{"compound": "LiAlAs2O7", "space_group": "C2", "method": "r2SCAN meta-GGA", "44 component of the elastic stiffness tensor in Voigt notation [GPa]": 46.8, "55 component of the elastic stiffness tensor in Voigt notation [GPa]": 75.3, "66 component of the elastic stiffness tensor in Voigt notation [GPa]": 46.7, "15 component of the elastic stiffness tensor in Voigt notation [GPa]": -8.9, "25 component of the elastic stiffness tensor in Voigt notation [GPa]": 2.6, "35 component of the elastic stiffness tensor in Voigt notation [GPa]": 8.4}
{"compound": "C7H3BrFNO3", "space_group": "P21", "method": "r2SCAN+rVV10", "11 component of the elastic stiffness tensor in Voigt notation [GPa]": 18.7, "12 component of the elastic stiffness tensor in Voigt notation [GPa]": 15.4, "13 component of the elastic stiffness tensor in Voigt notation [GPa]": 16.3, "22 component of the elastic stiffness tensor in Voigt notation [GPa]": 28.6, "23 component of the elastic stiffness tensor in Voigt notation [GPa]": 8.3, "33 component of the elastic stiffness tensor in Voigt notation [GPa]": 26.5}
{"compound": "KCeSiS4", "space_group": "P2_1", "method": "r2SCAN+rVV10", "46 component of the elastic stiffness tensor in Voigt notation [GPa]": -0.8}
{"compound": "Fr3Fe2Cl8", "space_group": "C2/m", "method": "r2SCAN+U+rVV10", "11 component of the elastic stiffness tensor in Voigt notation [GPa]": 26.4, "12 component of the elastic stiffness tensor in Voigt notation [GPa]": 10.4, "13 component of the elastic stiffness tensor in Voigt notation [GPa]": 10.7, "22 component of the elastic stiffness tensor in Voigt notation [GPa]": 26.1, "23 component of the elastic stiffness tensor in Voigt notation [GPa]": 10.6, "33 component of the elastic stiffness tensor in Voigt notation [GPa]": 35.5}